Within ωB97M-V//r2SCAN+rVV10, the reaction Hf* + F* + HNMe2(g) → Hf(NMe2)* + HF(g) at a top Hf atom (originally bonded to 6 F) on HfF$_4$(100) (1.52 nm² cell) (remark: not checked against measurements) is found to have a reaction energy of the ligand's uptake of 0.69 eV.

Within rev-vdW-DF2//r2SCAN+rVV10, the reaction Y(acac)2* + Hacac(g) → Y(acac)3* + H* (on O) at a top Y atom (originally bonded to 5 O) on bare (111) facet of bixbyite-structured Y$_2$O$_3$ (1.94 nm² cell) (remark: not checked against measurements; a state may be metastable) is found to have a reaction energy of the ligand's uptake of -1.78 eV.

The reaction Hf* + Cl* + Hdmae(g) → Hf(dmae)* + HCl(g) (dmae = 2-dimethylaminoethoxide) at a top Hf atom (originally bonded to 4 O and 3 Cl) on Cl-terminated ($\bar{1}$11) surface of monoclinic HfO$_2$ with 9.2 Cl atoms per nm² (1.31 nm² cell) was studied in ωB97M-V//r2SCAN+rVV10 (remark: not checked against measurements; includes the strain of a crowded layer; may include a rearrangement of the surface), where its reaction energy of the ligand's uptake equals -1.15 eV.

Within ωB97M-V//r2SCAN+rVV10, the reaction Si* + F* + HNMe2(g) → Si(NMe2)* + HF(g) at a top Si atom (originally bonded to 3 O and 1 F) on α-cristobalite SiO$_2$(101), θ(F) = 4.9 nm⁻² (1.63 nm² cell) (remark: not checked against measurements) is found to have a reaction energy of the ligand's uptake of 0.59 eV.

The reaction Ru(CO)4* + CO(g) → Ru(CO)5* at the added Ru atom (originally bonded to 3 Ru) on Ru(0001) with an adatom (1.57 nm² cell) was studied in rev-vdW-DF2//r2SCAN+rVV10 (remark: not checked against measurements; a state may be metastable; its electronic state is in doubt), where its reaction energy of the ligand's uptake equals -0.95 eV.

Within r2SCAN+rVV10, the reaction HfCl* + F* + HCl(g) → HfCl2* + HF(g) at a top Hf atom (originally bonded to 6 F) on amorphous-state HfOF$_2$ (1.39 nm² cell) (remark: not checked against measurements; one site of one small amorphous model) is found to have a reaction energy of the ligand's uptake of 0.12 eV.

The reaction Al(acac)2* + F* + Sn(acac)2(g) → Al(acac)3* + SnF(acac)(g) at a top Al atom (originally bonded to 5 F) on alpha-AlF$_3$(11$\bar{2}$0) (1.39 nm² cell) was studied in RPBE//r2SCAN+rVV10 (remark: not checked against measurements; a state may be metastable), where its reaction energy of the ligand's uptake equals 1.43 eV.

The reaction Hf(C2H5)* + F* + Zn(C2H5)2(g) → Hf(C2H5)2* + ZnF(C2H5)(g) at a top Hf atom (originally bonded to 6 F) on HfF$_4$(100) (1.52 nm² cell) was studied in HSE06-D3(BJ)//r2SCAN+rVV10 (remark: not checked against measurements), where its reaction energy of the ligand's uptake equals 1.50 eV.

Within ωB97M-V//r2SCAN+rVV10, the reaction GaCl2* + F* + SiCl4(g) → GaCl3* + SiFCl3(g) at a top Ga atom (originally bonded to 5 F) on amorphous-state GaF$_3$ (1.39 nm² cell) (remark: not checked against measurements; a state may be metastable; one site of one small amorphous model) is found to have a reaction energy of the ligand's uptake of -0.47 eV.

The reaction La* + F* + Hacac(g) → La(acac)* + HF(g) at a top La atom (originally bonded to 9 F) on LaF$_3$(0001) (1.33 nm² cell) was studied in r2SCAN+rVV10 (remark: not checked against measurements), where its reaction energy of the ligand's uptake equals -0.02 eV.

The reaction InCl* + F* + SiCl4(g) → InCl2* + SiFCl3(g) at a top In atom (originally bonded to 6 F) on InF$_3$(01$\bar{1}$2) (1.17 nm² cell) was studied in rev-vdW-DF2//r2SCAN+rVV10 (remark: not checked against measurements; a state may be metastable), where its reaction energy of the ligand's uptake equals -0.52 eV.

The reaction In(CH3)* + F* + CH4(g) → In(CH3)2* + HF(g) at a top In atom (originally bonded to 3 O and 3 F) on fluorinated bixbyite In2O3(111), with 3.4 F per nm² (1.78 nm² cell) was studied in RPBE//r2SCAN+rVV10 (remark: not checked against measurements; a state may be metastable), where its reaction energy of the ligand's uptake equals 2.08 eV.